First-principles data

GaGeSb (space group R3̄m, #166) by HSE12 => theoretical E_gap 0.00 eV
Hf₂RuAu₆ (space group C2/m, #12) by DFT-r2SCAN => smallest interatomic separation 2.692 Å
D023 zirconium trialuminide (space group I4/mmm, #139) by DFT (LDA) => electronic DOS in a window of about ±0.2 eV centered on the Fermi energy 0.265 states/eV per atom
TiCu3 (space group P63/mmc), (10-10) surface, 9.2 Å film by optB86b-vdW (remark: doubtful: it includes the strain energy of another functional's geometry) => surface energy per unit area 1.79 J m-2